1. In2Pd3Zr [P4/mmm, #123]: r2SCAN meta-GGA bulk modulus K 129 GPa